DFT results

| Formula | Space group | System | Functional | Remark | Hf-177 isotropic HFCC [MHz] | ¹⁷⁷Hf anisotropic hyperfine parameter b (A∥ = a + 2b) [MHz] |
|---|---|---|---|---|---|---|
| monoclinic HfO2 | P21/c | interstitial Ta, charge +2, spin 1/2, about C1 symmetry, nucleus: Hf with 7 O at 2.05 to 2.25 Å, 3.83 Å from the atom with the most spin | PBEsol on HSE06 geometries | hardly checked against measurements for such a metal; the isotropic part lacks core polarization | 8.11 | 0.51 |
| HfZrO4 | Pc | Ti on Hf's site, polar orthorhombic phase, Hf and Zr in alternate (001) planes, charge -2, spin 1, about C1 symmetry, nucleus: Hf with 7 O at 2.06 to 2.23 Å, 3.46 Å from the atom with the most spin | DD-PBE0 on HSE06 geometries | hardly checked against measurements for such a metal; the isotropic part lacks core polarization | 4.20 | -0.16 |
| HfSiO4 | I41/amd | vacancy of Hf, charge -3, spin 1/2, about Cs symmetry, nucleus: Hf with 8 O at 1.96 to 2.36 Å, 2.35 Å from the atom with the most spin | r²SCAN on HSE06 geometries | this charge is never the stable one; the isotropic part lacks core polarization | -12.2 | -0.52 |